{"compound": "the reaction Al(CH3CH(CH2)CH3)3* → Al(CH3CH(CH2)CH3)2* + CH3CH(CH2)CH3* on Al/Sc-terminated Al3Sc(111) precovered with 5.4 I per nm²", "system": "2.03 nm² cell", "method": "optB88-vdW//rev-vdW-DF2", "remark": "the same calculation in rev-vdW-DF2 missed its lab check on clean surfaces' barriers; the saddle has no imaginary mode on a rigid slab", "activation barrier relative to the adsorbed reactant [eV]": 0.97}
{"compound": "surface reaction SiH3Cl* → SiH2Cl* + H* over IrSi(011), Si-terminated, axes b < a < c, with a preadsorbed Cl density of 8.9 per nm²", "system": "1.57 nm² of surface per periodic cell", "method": "rev-vdW-DF2", "remark": "this method missed its lab check on clean surfaces' barriers; the saddle has no imaginary mode on a rigid slab; any barrier to entering the layer is left out; DFT didn't follow the whole path", "transition-state energy referenced to the vapour-phase reactant [eV]": 0.22}
{"compound": "O_i point defect near the interface of a-HfO2 on a-In2O3", "system": "1.7 Å into the amorphous HfO2 from interface 2, bonded to 2 In + 1 O at charge +2, bonded to 2 Hf + 1 In at charge -2", "method": "HSE06", "remark": "one site in one model; one charge is only metastable; the defect moves or rebonds away from this site; not converged with the cell's size; this method missed its lab check", "trap energy ET − EV for the 0/-1 transition, with respect to the a-In2O3 valence band [eV]": 2.13, "trap depth below the conduction band of amorphous In2O3, 0/-1 transition [eV]": -0.10, "trap energy ET − EV for the 0/-1 transition, with respect to the a-HfO2 valence band [eV]": 2.14, "trap depth below the conduction band of amorphous HfO2, 0/-1 transition [eV]": 3.41}
{"compound": "Si dangling bond (backed by three Si) with added O near the interface of SiO2 on Si0.75Ge0.25(001) strained to Si", "system": "at a depth of 0.8 Å in the Si0.75Ge0.25 from interface 2", "method": "HISS", "remark": "one site in one model; shallow levels aren't counted; a lower structure may be missing; the passivant also bonds to other atoms", "thermodynamically stable charge state for all Fermi levels in the Si0.75Ge0.25 gap [e]": -1}
{"compound": "amorphous ternary oxide containing gallium and zinc in a mole ratio of 1 to 1", "system": "Zn atom (bonded to 4 O; 3.19 Å from the defect) at an O vacancy (charge +2; the missing O was bonded to 1 Ga and 2 Zn; nearest metals Ga at 2.3 Å, Zn at 2.4 Å, Zn at 2.9 Å, Ga at 2.9 Å and Ga at 3.1 Å)", "method": "HSE06 on r2SCAN geometries", "remark": "such values missed their lab check; a learned potential made the glass", "⁶⁷Zn quadrupolar coupling constant C_Q [MHz]": 10.9}
{"compound": "wurtzite GaN", "system": "Zn_Ga–In_Ga pair, charge 0, spin 1/2, about Cs symmetry, nucleus: Ga with 4 N at 1.93 to 1.96 Å, 5.04 Å from the atom with the most spin, mean of 2 alike", "method": "DD-PBE0 on HSE06 geometries", "⁶⁹Ga quadrupole coupling constant [MHz]": -5.56, "N↑ − N↓ in the atom's Voronoi cell [electrons]": 0.002}
{"compound": "baddeleyite (ZrO2)", "system": "point defect H_O, threefold-coordinated O site, -1 charge state, free-carrier scattering neglected, defect concentration 1×10²⁰ cm⁻³, lattice parameters a < b < c", "method": "PBEsol (partly with r2SCAN force constants) + T-matrix and Boltzmann transport", "remark": "the same calculation in r2SCAN missed its lab check on dopants that give free carriers; the defect's scattering is probably a little low; the change in the bonds probably reaches beyond the atoms calculated; the host's anharmonic force constants fit less well than usual; rough, as an atom is too loosely held to be harmonic; sensitive to a small gap between the defect's levels", "κL along a at 300 K [W m⁻¹ K⁻¹]": 8.91, "lattice contribution to the thermal conductivity along [010] at 300 K [W m⁻¹ K⁻¹]": 10.3, "κ_lat normal to the ab plane at 300 K [W m⁻¹ K⁻¹]": 7.99}
{"compound": "amorphous In-Ga oxide (In:Ga = 3:1)", "system": "Ga atom (bonded to 6 O; 2.60 Å from the defect) at interstitial H (charge +1; as a hydroxyl; nearest metals In at 2.6 Å, Ga at 2.6 Å, Ga at 2.7 Å, In at 2.9 Å and In at 2.9 Å)", "method": "r2SCAN", "remark": "not checked against measurements; a learned potential made the glass; without the cell's charged background, about 0.2 eV higher per unit of positive charge; with the core hole its sign may differ", "Ga 1s XPS binding energy shift (initial-state approximation) referenced to the mean of all Ga sites in the defect-free film [eV]": 0.21, "initial-state Ga 1s core-level binding energy shift relative to the same atom in the defect-free structure [eV]": 0.29}
{"compound": "reaction Ru(cymene)(tmm)* → Ru(CH2C(CH)CH2)(cymene)* + H* on Ru(0001) precovered with 5.0 O per nm²", "system": "1.59 nm² cell, cymene: p-cymene, tmm: trimethylenemethane", "method": "r2SCAN+rVV10//rev-vdW-DF2", "remark": "the same calculation in rev-vdW-DF2 missed its lab check on clean surfaces' barriers; the barrier may be too low, as DFT didn't follow the whole path; the clean surface's value is doubtful", "transition-state energy relative to that on the clean surface, both referenced to the gas phase [eV]": 0.34}
{"compound": "layered hexagonal (held flat) Al0.75Sc0.25N with Si on 8.33% of the cation sites and C on 8.33% of the anion sites", "system": "stress-free, one quasi-random Al32Sc12Si4C4N44 cell", "method": "r2SCAN+rVV10", "remark": "the same calculation in HSE06 missed its lab check", "calculated Eg (counting any defect levels) [eV]": 1.7}
{"compound": "Zr at the Rh/SiO2 coincidence phase boundary, (111) plane of Rh against the O-terminated (0001) plane of α-quartz SiO2", "system": "on the most strongly compressed Rh site, 0.81 nm²/solute, 13:4 matched surface cells, rotated 13.9°, SiO2 strained by -1.5%/-1.5%", "method": "r2SCAN", "remark": "not checked against measurements; an idealized interface, with no sites tried inside the SiO2", "solute segregation energy, referenced to a substitutional site in bulk Rh (negative values favour segregation) [eV]": -2.63}
{"compound": "amorphous Ga-Zn oxide (Ga:Zn = 1:5)", "system": "O atom (bonded to 1 Ga and 2 Zn; to 1 Ga and 3 Zn without the defect; 3.87 Å from the defect) at interstitial H (charge -1; as a hydroxyl; nearest metals Zn at 2.3 Å, Zn at 2.5 Å, Zn at 2.8 Å, Zn at 3.0 Å and Zn at 3.4 Å)", "method": "r2SCAN", "remark": "such values missed their lab check; a learned potential made the glass; metals trap two of the electrons, and in HSE06 such forms are almost never as stable as charge +1; includes a lasting rearrangement of the glass", "oxygen-17 quadrupolar coupling C_Q [MHz]": 4.90, "η (EFG)": 0.66}
{"compound": "C_i point defect near the interface of a-Al2O3 on a-InGa3Zn2O8", "system": "0.8 Å into the amorphous InGa3Zn2O8 from interface 2, bonded to 1 Ga + 2 O at charge +2, bonded to 1 Ga + 1 In + 1 O at charge 0, Fermi level at the VBM of amorphous InGa3Zn2O8, against graphite", "method": "HSE06", "remark": "one site in one model; not checked against measurements", "defect formation energy E_f for q = +1 [eV]": 0.35, "defect formation energy E_f for q = 0 [eV]": 3.29}
{"compound": "interstitial O near the interface of Al2O3 on Al0.25Ga0.75N(0001)", "system": "4.8 Å into the Al0.25Ga0.75N from interface 1, the Ga face, (0001), of Al0.25Ga0.75N against Al2O3, bonded to 2 Al + 2 Ga at charge +2, bonded to 3 Al at charge -2", "method": "HSE06", "remark": "one site in one model; a metastable level; includes a wider rearrangement of the stack; the defect moves or rebonds away from this site; this method missed its lab check; includes rebonding", "Franck–Condon (vertical) charge transition level, +1 → 0, above the Al0.25Ga0.75N valence band edge [eV]": 2.76, "lattice relaxation energy following the vertical +1 → 0 transition [eV]": 1.80, "configuration-coordinate difference ΔQ between the +1 and 0 charge states [amu^½ Å]": 36.6}
{"compound": "NbB2", "space_group": "P6/mmm", "system": "Rh migration by the vacancy mechanism, on Nb's site, paired with a vacancy of Nb", "method": "r2SCAN", "Bader charge of Rh in the lowest-energy configuration [e]": -0.02, "magnetic moment of the rhodium atom in the minimum-energy configuration [μB]": 0, "ΔV_rel (ground state) [Å^3]": -3.9, "minimum Rh-B distance in the ground state [angstrom]": 2.15}
{"compound": "solid Hf(C11H20N3)(iPr-guan)(NMe2)2 (C11H20N3 has SMILES CC(C)(C)n1ccn(C(C)(C)C)c1=[N-])", "system": "molecular crystal, space group P212121, 4 formula units per primitive cell, hypothetical, built from the Ti analogue's crystal structure with Ti swapped out", "method": "rev-vdW-DF2", "calculated density [g/cm^3]": 1.417, "smallest unit cell dimension [angstrom]": 11.362, "intermediate unit cell dimension [angstrom]": 14.369, "lattice constant along the longest cell axis [angstrom]": 18.121}
{"compound": "beta-Si3N4", "system": "Mg_Si–Hf_Si pair, charge -1, spin 1/2, about Cs symmetry, nucleus: N with 3 Si at 1.75 to 1.77 Å, 2.86 Å from the atom with the most spin, mean of 2 alike", "method": "HSE06", "¹⁴N principal hyperfine coupling constant (smallest in magnitude) [MHz]": 2.26, "¹⁴N principal hyperfine coupling constant (middle by magnitude) [MHz]": 2.28, "A(¹⁴N) principal value (largest in magnitude) [MHz]": 15.8, "core-polarization contribution to the ¹⁴N isotropic hyperfine coupling constant [MHz]": -4.36}
{"compound": "(2×1)-reconstructed Si(100) surface with one Si–NH2 and one Si–H per dimer, all Si–NH2 on the same side of the row", "system": "C atom (bonded to 3 H and Al; one of 3 alike) of intact adsorbed AlMe3, coverage 0.85 × 10¹⁴ cm⁻²", "method": "PBEsol ΔSCF on r2SCAN+rVV10 geometries", "remark": "not checked against measurements", "ΔBE(C 1s) vs. C bonded to 3 H and Al in AlMe3(g) [eV]": -2.42}
{"compound": "the transition state of the gas-phase ligand exchange W(CH3)6 + Zn(C2H5)2 → W(C2H5)(CH3)5 + Zn(C2H5)(CH3)", "system": "singlet path, step 1 of 2", "method": "ωB97X-D3(BJ)", "W-C bond length (bond that breaks during the reaction) [angstrom]": 2.21, "W–C Mayer BO (bond cleaved in the reaction)": 1.02, "Zn-C bond length (bond that breaks during the reaction) [angstrom]": 1.98, "Zn–C Mayer BO (bond cleaved in the reaction)": 0.90, "d(W–C) for the bond formed by the reaction [angstrom]": 3.38, "tungsten-carbon bond order from Mayer analysis for the bond that the reaction forms": 0.11}
{"compound": "iridium(111) carrying a quarter monolayer of oxygen in fcc hollows, (2×2)", "system": "band of the bend of CH bonded to two C and Ir (mixed with the C-C stretch of CH bonded to two C and Ir; the 3rd highest in wavenumber of 6 such; 2 modes per cell) at the reacting site after the step RuCp2 → Ru(C5H5)* + C5H5*, cell covering 1.0 square nanometres", "method": "r2SCAN+rVV10", "remark": "not checked against measurements; the product may have lower forms", "IR intensity per cell with the field normal to the surface [km/mol]": 0.0}
{"compound": "amorphous phase of GeS2", "system": "reaction Ge-S + HBr → Ge-Br + H-S of one molecule with one Ge-S bond, single 2.35 Å bond picked for low TS energy, attacked Ge 2-fold coordinated by S, leaving S 2-fold coordinated by Ge, bond angle at that S 83°", "method": "r2SCAN on r2SCAN+rVV10 geometries", "remark": "not checked against measurements; a learned potential made the glass", "energy of the unreacted molecule adjacent to the bond vs. the isolated molecule and guest-free glass [eV]": 0.13}
{"compound": "fluorinated (-111) facet of m-ZrO2 carrying 18.0 F per square nanometre", "system": "reaction Zr* + 4 F* + 2 CO(g) → Zr vacancy + ZrF4(CO)2(g) at a top Zr atom (originally bonded to 6 F; already out on the surface, 6.4 Å from its lattice site), restructured surface, 1.33 nm² supercell", "method": "ωB97M-V//r2SCAN+rVV10", "remark": "not checked against measurements; the surface has many rebuilt forms, and lower ones may exist; the surface is metastable, as it has a lower form", "overall reaction energy per atom removed [eV]": 1.99}
{"compound": "an SnS-type monolayer of Pb2STe (Pb and S above, Pb and Te below)", "system": "uniform polarization reversal at fixed lattice, s is the path length over all atoms", "method": "r2SCAN+rVV10", "remark": "not checked against measurements", "energy at a distance of 0.12 Å along the path minus the initial energy [meV per 4-atom cell]": 9.3, "energy at a distance of 0.23 Å along the path minus the initial energy [meV per 4-atom cell]": 24.1, "energy at a distance of 0.37 Å along the path minus the initial energy [meV per 4-atom cell]": 37.2, "energy at a distance of 0.5 Å along the path minus the initial energy [meV per 4-atom cell]": 39.3, "energy at a distance of 0.59 Å along the path minus the initial energy [meV per 4-atom cell]": 39.0, "energy at a distance of 0.71 Å along the path minus the initial energy [meV per 4-atom cell]": 35.1}
{"compound": "gas-phase protolysis Ti(N(CH3)2)2Cl2 + HI → Ti(N(CH3)2)Cl2I + HN(CH3)2", "method": "transition-state theory with Eckart tunneling on ωB97M-V//ωB97X-D3(BJ)", "remark": "this method missed its lab check on rates; overstated, as the saddle lies below the reactants", "log10 k at 100 °C (high-pressure limit, k in cm³ molecule⁻¹ s⁻¹)": -12.6, "log10 k at 200 °C (high-pressure limit, k in cm³ molecule⁻¹ s⁻¹)": -12.8, "log10 k at 300 °C (high-pressure limit, k in cm³ molecule⁻¹ s⁻¹)": -12.9, "log10 k at 400 °C (high-pressure limit, k in cm³ molecule⁻¹ s⁻¹)": -13.0}
{"compound": "2H-MoSe2", "system": "point defect Fe_i", "method": "r2SCAN+rVV10", "remark": "a lower state may be missing", "Fe site-projected magnetic moment inside the PAW augmentation sphere, defect charge 0 [μB]": 2.10, "Fe site-projected magnetic moment inside the PAW augmentation sphere, defect charge -1 [μB]": 1.96}
{"compound": "InSb (F-43m) with Ge on 3.12% of the Sb sites (4.5×10²⁰ cm⁻³)", "system": "periodic array of neutral dopants, at the undoped r2SCAN+rVV10 lattice, no spin-orbit coupling", "method": "LAK on r2SCAN geometries", "remark": "not checked against measurements", "EV − EF [eV]": 0.195, "EC − EF [eV]": 0.509}
{"compound": "anatase TiO2 (I41/amd) with Cl at 3.12% of the O positions and a dopant density of 1.8 × 10²¹ /cm³", "system": "dopants neutral and periodically arranged, cell fixed at undoped r2SCAN, Wyckoff site symmetry m, no SOC", "method": "TASK on r2SCAN geometries", "remark": "the same calculation in HSE06 missed its lab check", "conduction-electron optical mass m_opt [m_0]": 1.35, "bare plasma energy [eV]": 1.37}
{"compound": "vacancy on the Si site near the SiO2-on-4H-SiC(11-20) interface", "system": "on the 4H-SiC side, 2.3 Å from interface 1, site with 4 C nearest neighbors", "method": "HSE06", "remark": "one site in one model; shallow levels aren't counted; the defect moves or rebonds away from this site; its rebonding leaves an atom further out short of a bond; a broken-symmetry spin state", "stable charge state at the VBM of 4H-SiC [e]": 2, "q(EF = EC), 4H-SiC [e]": -3}
{"compound": "Co", "space_group": "P63/mmc", "system": "(4-1-30) surface plane, unreconstructed stepped surface, (10-10) terraces with closely spaced top two planes, PBEsol minimum-energy edge termination with 7-fold coordinated Co as its least coordinated atom", "method": "PBEsol", "remark": "not checked against measurements", "work function [eV]": 4.6, "expt.": "Co (phase not stated): work function 5 eV (clean surface in vacuum)"}
{"compound": "TiSi2", "space_group": "Cmcm", "system": "C49 phase (a < c < b setting), shear on the (010) plane in the [100] direction, remaining stress components relaxed to zero", "method": "PBEsol", "remark": "the same calculation in r2SCAN missed its lab check; in r2SCAN an instability sets in before the peak", "ideal shear strength τ_max (first peak of true stress vs. strain) [GPa]": 17.3}
{"compound": "ZrSiO4", "space_group": "I41/amd", "system": "La on Zr's site next to interstitial H, charge +1, spin 1/2, about C1 symmetry, nucleus: Si with 4 O at 1.60 to 1.68 Å, 1.68 Å from the atom with the most spin", "method": "PBEsol on HSE06 geometries", "remark": "this charge is never the stable one", "N↑ − N↓ in the atom's Voronoi cell [electrons]": -0.004}
{"compound": "Al–Cl bond cleavage in Al(CH3CH(CH2)CH3)3Cl* to give Al(CH3CH(CH2)CH3)3* and Cl* on the Al-terminated (100) surface of RuAl", "method": "harmonic transition-state theory on optB88-vdW//rev-vdW-DF2", "remark": "the same calculation in rev-vdW-DF2 missed its lab check on barriers", "log10 of the reverse reaction rate per site in s⁻¹ at unit coverages and 300 °C": 5.7}